GGA-PBE run on CuBiO₃ (space group R3̄c) finished: density of states within about 0.4 eV of the Fermi level = 0.629 states/eV per atom
SCAN run on NbSi₂C₃ (space group P3m1), neutral Va_Si (site 2 of 2), 24-atom supercell finished: density of states within about 0.4 eV of the Fermi level = 0.242 states/eV per atom
r2SCAN meta-GGA run on D022 TiAl₃ (space group I4/mmm), Nb_Ti, 1 out of 9 finished: density of states within about 0.4 eV of the Fermi level = 0.382 states/eV per atom
RPBE run on Pt₆NiPdSi₈ (space group Cm) finished: density of states within about 0.4 eV of the Fermi level = 0.254 states/eV per atom
GGA-PBE run on PdTaNbS₆, isolated sheet finished: density of states within about 0.4 eV of the Fermi level = 0.146 states/eV per atom
GGA-PBEsol run on orthorhombic ZrRuP, As_P, As doping level: 12.5% finished: density of states within about 0.4 eV of the Fermi level = 0.553 states/eV per atom
PBE+D3(BJ) run on ordered Zr₀.₇₅Ti₀.₂₅Te₂ (space group P2/m) (remark: doubtful: the average over energy may be far from the value at the Fermi level itself, and can even change the other way) finished: density of states within about 0.4 eV of the Fermi level = 0.373 states/eV per atom
DFT-LDA run on Ta₄Nb₂AsPC₄ (space group Cm) finished: density of states within about 0.4 eV of the Fermi level = 0.515 states/eV per atom
r2SCAN+D3(BJ) run on InBNSb (space group P3m1), -1.2% biaxial strain in the (0001) plane, indexed on the ordered cell finished: density of states within about 0.4 eV of the Fermi level = 0.118 states/eV per atom
PBE+D3(BJ) run on TaWSSe₃ (space group P3m1), Bi_Se (site 2 of 3), 1 out of 12 finished: density of states within about 0.4 eV of the Fermi level = 0.284 states/eV per atom
PBE+D3(BJ) run on ordered GeS₁.₄Se₀.₆ (space group P3m1), Cl_S (site 6 of 7), Cl doping level: 14.3% finished: density of states within about 0.4 eV of the Fermi level = 0.247 states/eV per atom
DFT-LDA run on ZrN (space group P6₃/mmc), neutral Bᵢ, 36-atom supercell finished: density of states within about 0.4 eV of the Fermi level = 0.261 states/eV per atom
r2SCAN meta-GGA run on TaMoS₂Te₂ (space group P6̄m2) finished: density of states within about 0.4 eV of the Fermi level = 0.542 states/eV per atom
GGA-PBEsol run on LiAlNi₄Se₈ (space group I4̄m2), neutral Va_Ni, 28-atom supercell finished: density of states within about 0.4 eV of the Fermi level = 0.605 states/eV per atom
r2SCAN meta-GGA run on Mg₄Ag₃Au (space group Im3̄m), Cd_Mg, 1 out of 16 (remark: doubtful) finished: density of states within about 0.4 eV of the Fermi level = 0.305 states/eV per atom
GGA-PBEsol run on CSi7 (space group P-4m2), P substituting for Si (site 2 of 4), 1 in 28 finished: density of states within about 0.4 eV of the Fermi level = 0.125 states/eV per atom
rVV10 run on ordered Sn₀.₃Si₀.₇ (space group R3m) finished: density of states within about 0.4 eV of the Fermi level = 0.075 states/eV per atom
GGA-PBE run on ordered Cu₃Sn₀.₅Ge₀.₅ (space group Pmm2) finished: density of states within about 0.4 eV of the Fermi level = 0.266 states/eV per atom
PBE+D3(BJ) run on Hf3Ti2Se6Te4 (space group P3m1) finished: density of states within about 0.4 eV of the Fermi level = 0.298 states/eV per atom
GGA-PBE run on CoB (space group Pnma) (remark: doubtful: the average over energy may be far from the value at the Fermi level itself, and can even change the other way) finished: density of states within about 0.4 eV of the Fermi level = 0.312 states/eV per atom
DFT-LDA run on VSe₂, isolated sheet, in-plane strain εxx = εyy = +1.6% finished: density of states within about 0.4 eV of the Fermi level = 0.629 states/eV per atom, spin polarisation near the Fermi level = 0.69 %, largest spin moment on one atom = 0.504 μB
GGA-PBEsol run on Zr₂N (space group P4₂/mnm), S_N, 1 out of 8 finished: density of states within about 0.4 eV of the Fermi level = 0.495 states/eV per atom
GGA-PBEsol run on Al8C3Ge3 (space group Cm) finished: density of states within about 0.4 eV of the Fermi level = 0.182 states/eV per atom
GGA-PBE run on L10 PtZn, Pd_Pt, Pd doping level: 6.25% finished: density of states within about 0.4 eV of the Fermi level = 0.239 states/eV per atom